Simulation summary

| Formula | Symmetry | Case | Method | Remark | Result |
|---|---|---|---|---|---|
| polar orthorhombic (Pca21) HfO2 with Ce on 12.5% of the cation sites | - | (111) film at 0% biaxial strain, one quasi-random Hf28Ce4O64 cell, uniform polarization reversal with the polar and spacer layers swapping roles | HSE06 on r2SCAN+rVV10 geometries | another path to the same state is lower | calculated band gap (at the transition state) 4.01 eV |
| monoclinic hafnium oxide | P21/c | Ca-vacancy pair (Ca_Hf–V_O), charge +1, spin 1/2, on the O site with 3 Hf at a mean 2.08 Å, about C1 symmetry, nucleus: O with 4 Hf at 2.14 to 2.24 Å, 2.71 Å from the atom with the most spin | PBEsol on HSE06 geometries | this charge is never the stable one | isotropic ¹⁷O hyperfine coupling a -1.48 MHz; axial ¹⁷O hyperfine coupling b (A∥ = a + 2b) -3.70 MHz; quadrupole coupling eQVzz/h of ¹⁷O -0.78 MHz; net spin on the atom (in its Voronoi cell) 0.021 electrons |
| single hydrogen adatom supported on monolayer SnS2 in the 1T phase | - | - | r2SCAN+rVV10 | not checked against measurements; may depend on the cell and k-mesh | adsorption energy from the free atom (negative if bound) -1.398 eV |
| A-lanthanum oxide | - | Ge-on-La substitution, charge -2, spin 1/2, about C1 symmetry, nucleus: La with 7 O at 2.33 to 3.15 Å, 3.71 Å from the atom with the most spin | r2SCAN on HSE06 geometries | this charge is never the stable one | net spin on the atom (in its Voronoi cell) 0.037 electrons |
| the aqueous cleavage of the Ge-N bond of GeF3-NH2 (a cluster model of the oxidised surface of a nitride of Ge) by H2O2 (keeping its O-O bond) | - | 3 further explicit waters, etchant at 1 mol/L, associative path | LC-ωPBE-D3(BJ)/SMD//B3LYP-D4 | this method missed its lab check; the change with temperature is unreliable | log10 of the Eyring rate per bond in s⁻¹ (80 °C, 1 mol/L of etchant) -0.2 |
| the gas-phase abstraction IrH(PF3)4 + Cl → Ir(PF3)4 + HCl | - | - | transition-state theory with Eckart tunneling on r2SCAN-D4//ωB97X-D3(BJ) | not checked against measurements; in ωB97M-V at 300 °C it's limited by collisions, so only an upper bound; overstated, as the saddle lies below the reactants; strong spin-orbit coupling is left out | log10 of the rate constant in cm³ molecule⁻¹ s⁻¹ (100 °C, high-pressure limit) -9.4; log10 of the rate constant in cm³ molecule⁻¹ s⁻¹ (200 °C, high-pressure limit) -9.4; log10 of the rate constant in cm³ molecule⁻¹ s⁻¹ (300 °C, high-pressure limit) -9.3; log10 of the rate constant in cm³ molecule⁻¹ s⁻¹ (400 °C, high-pressure limit) -9.3 |
| CH2OH adsorbed on the Rh(111) surface with 1.3 preadsorbed acetylacetonate ligands per nm² | - | 1.57 nm² cell, acac: acetylacetonate | RPBE//rev-vdW-DF2 | the same calculation in rev-vdW-DF2 missed its lab check on clean surfaces | formation energy (against CH4(g), H2O(g) and H2(g)) 1.77 eV |
| zinc-blende GaAs | F-43m | N on As's site next to Te on As's site, charge +1 | DFT (r2SCAN) | - | Bader charge of Ga (one atom 1.4 Å from the defect's centre) 0.87 e; Bader charge of Ga (mean over 2 atoms 2.9 Å from the defect's centre) 0.87 e; Bader charge of Ga (mean over 2 atoms 3.4 Å from the defect's centre) 0.64 e; Bader charge of Ga (one atom 3.9 Å from the defect's centre) 0.85 e; Bader charge of As (mean over 2 atoms 4.4 Å from the defect's centre) -0.67 e; Bader charge of Ga (one atom 4.5 Å from the defect's centre) 0.65 e |
| monoclinic zirconia | P21/c | Si-vacancy pair (Si_Zr–V_O), charge +1, spin 1/2, on the O site with 3 Zr at a mean 2.09 Å, about C1 symmetry, nucleus: O with 3 Zr at 2.05 to 2.13 Å, 3.49 Å from the atom with the most spin | r2SCAN on HSE06 geometries | this charge is never the stable one | quadrupole coupling eQVzz/h of ¹⁷O 0.80 MHz; net spin on the atom (in its Voronoi cell) 0.049 electrons |
| amorphous Al3O3N | - | reaction Al-O + HCl → Al-Cl + H-O of one molecule with one Al-O bond, at one 1.83 Å bond picked as typical, with the attacked Al bonded to 4 O and 1 N, and the leaving O to 3 Al at angles of 114° and 129° to the bond | r2SCAN+rVV10 | a learned potential made the glass; other bonds change too; the molecule falls apart with no barrier; the attacked bond doesn't fully break | zero-point correction to the reaction energy (from the free gas and the empty glass) 0.16 eV |
| the reaction Ir(MeCp)(chd)* → Ir(cyclo[C(CH2)CHCHCHCH])(chd)* + H* on Ir(211) precovered with 7.7 CO per nm² | - | 1.82 nm² cell, chd: 1,3-cyclohexadiene | harmonic transition-state theory on rev-vdW-DF2 | this method missed its lab check on clean surfaces' barriers; an adsorbate's ring lies on the surface, and has nearly left its metal; may be too fast, as any rise to the separated fragments isn't counted | log10 of the forward rate constant in s⁻¹ (200 °C) 8.5; log10 of the forward rate constant in s⁻¹ (300 °C) 9.2; log10 of the forward rate constant in s⁻¹ (400 °C) 9.7 |
| wurtzite aluminum nitride | - | S-Zr pair (S_N–Zr_Al), charge +1, spin 1/2, about Cs symmetry, nucleus: Al with 4 N at 1.86 to 1.90 Å, 3.23 Å from the atom with the most spin, mean of 2 alike | r2SCAN on HSE06 geometries | the isotropic part lacks core polarization | isotropic ²⁷Al hyperfine coupling a 6.81 MHz; axial ²⁷Al hyperfine coupling b (A∥ = a + 2b) 0.84 MHz |
| amorphous phase of In-Ga-Zn-O with 2:3:1 cation stoichiometry | - | Ga atom (neighbours O at 1.84, 1.90 and 1.91 Å; H at 1.53 Å; nearest metal Ga at 2.87 Å; 1.53 Å from the defect) at an O vacancy with one H 3.9 Å away (charge -1; as H on metal; the missing O was bonded to 1 In, 2 Ga and 1 Zn; the metals nearest to the vacant site are Zn at 1.5 Å, Ga at 1.8 Å, Ga at 2.1 Å, Zn at 2.6 Å and In at 3.6 Å) | DFT (r2SCAN) | such values missed their lab check; a learned potential made the glass; metals trap two of the electrons, and in HSE06 such forms are almost never as stable as charge +1 | quadrupole coupling C_Q of ⁷¹Ga -37.6 MHz; field-gradient asymmetry η 0.80 |
| otherwise hydrogen-covered InN(0001) surface | - | reaction InCH3(g) + NH2* → NH(InH(CH3))* (insertion in a surface bond) at a surface In atom, H on 3 of every 4 surface atoms, including a neighbouring In, 1.30 nm² slab cell | HSE06-D3(BJ)//r2SCAN+rVV10 | not checked against measurements; a higher saddle may lie on the way; the path was followed in a higher electronic state; the surface rearranged as it relaxed | activation barrier (from the adsorbed state) 2.49 eV; transition-state energy (relative to the separated reactants) -0.22 eV; reverse barrier 0.84 eV |
| aluminum | Fm-3m | vacancy-trapped phosphorus, P coordinated by 12 Al | DFT (r2SCAN) | not checked against measurements | binding energy of interstitial P to the vacancy (positive if they attract, without zero-point energy) 2.73 eV; binding energy of interstitial P to the vacancy (positive if they attract, with zero-point energy) 2.77 eV |
| fluorinated (110) face of rutile-phase TiO2 carrying 5.2 terminal and 5.2 bridging fluorine atoms per square nanometer | - | C atom (bonded to 3 H and O) of intact adsorbed MeOH, θ = 0.87 nm⁻² | PBEsol ΔSCF on r2SCAN+rVV10 geometries | not checked against measurements; one of several forms of this termination; the surface is metastable, as it has a lower form | core-level C 1s binding-energy shift (relative to C bonded to 3 H and O in gaseous MeOH) 0.31 eV |